DFT results

## Mg-Y-Cu compound MgYCu₄ [F4̄3m, No. 216], same cell size and shape as MgYCo₄
HSE12s results
lowest ω_opt(Γ) (< 0 if imaginary): 104.1 cm-1

## Ti3Fe3Ir3In2Ga [Imm2]
HSE06 hybrid DFT results
E_f: -0.4 eV/atom

## K₂BrI [R3̄m, No. 166]
DFT (PBEsol) results
remark: without LO-TO splitting
highest optical phonon frequency at Γ: 136 cm-1

## Ni-Cu-Ag compound NiCu₃Ag₂ [P3̄m1, No. 164]
r2SCAN meta-GGA results
average volume per atom: 13 Å^3/atom

## silver magnesium gallium oxide AgMg₂GaO₄ [I4̄2m, No. 121], +3.38% shear, axes [001] and [100]
HSE06 hybrid DFT results
mean nearest-neighbour distance: 1.942 Å
distance from oxygen to the closest atom in its first coordination shell: 1.849 Å
maximum first-shell bond length around oxygen: 2.003 Å

## GeSi₅ [I4̄m2, No. 119], under uniaxial strain of -2% in the [110] direction
DFT (PBEsol) results
calculated energy gap: 0.2 eV

## HfRuIrAl [F-43m]
MACE-MPA-0 (machine-learned potential) results
speed of sound (longitudinal, polycrystalline): 5.217 km/s
vt (polycrystal): 2.726 km/s
Debye characteristic temperature from elastic data: 364.4 K

## V₃C₂N [Immm, No. 71], biaxially strained by +0.5% in the (001) plane
r2SCAN meta-GGA results
average volume per atom: 9 Å^3/atom

## lithium magnesium cadmium arsenide Li₂MgCdAs₂ [P4̄m2, No. 115], same cell size and shape as Li₂MgCdP₂
revTPSS results
calculated minimum direct energy gap: 1.299 eV

## Ta-Nb-Pd compound Ta₃NbPd₄ [I4/mmm, No. 139]
DFT (PBEsol) results
bulk elastic modulus: 226 GPa

## zirconium gold germanide ZrAuGe₂ [P4/mmm, No. 123]
HSE06 hybrid DFT results
E_f: -0.4 eV/atom

## Al₅N₄Sb [R3m, No. 160]
DFT (PBEsol) results
lowest ω_opt(Γ) (< 0 if imaginary): 15.86 cm-1